Computed values

At the r2SCANh level, Bi3Ge5BPoO18 in P1 shows a ΔHf of -1.6 eV/atom.
According to LDA, RbBaZrNbO6 in F-43m has a ΔHf of -3.3 eV/atom.
At the r2SCAN+rVV10 level, ReN2H in Pmn21 shows a ΔHf of -0.3 eV/atom.
At the r2SCAN+D4 level, TiO(TeO3) in Pnma shows a ΔHf of -2.2 eV/atom.
At the r2SCAN level, CuTaW3S8 in P63/mmc shows a ΔHf of -0.9 eV/atom.
According to r2SCAN, RbHf3ZrN5 in R3m has a ΔHf of -1.7 eV/atom.
At the r2SCAN+rVV10 level, copper strontium tin selenide (SrCu2SnSe4) in Ama2 shows a ΔHf of -0.8 eV/atom.
According to r2SCAN+rVV10, ordered IrAs0.5P1.5 in P21 has a ΔHf of -0.7 eV/atom.
According to r2SCAN+rVV10, Na2ZnZrSe4 in Cm has a ΔHf of -1.3 eV/atom.
According to PBEsol, CeNiCu in Pnma has a ΔHf of -0.2 eV/atom.
At the r2SCAN level, Fe6Sn23 in Fm-3m shows a ΔHf of 0.2 eV/atom.
At the HSE06 level, Ag2HgTiO4 in P2/c shows a ΔHf of -1.2 eV/atom.